At the r2SCAN+rVV10 level, Sb2O3 [Pmmn] (remark: doubtful: it includes the strain energy of another functional's geometry) shows a ΔE relative to Pccn of 205.0 meV/atom.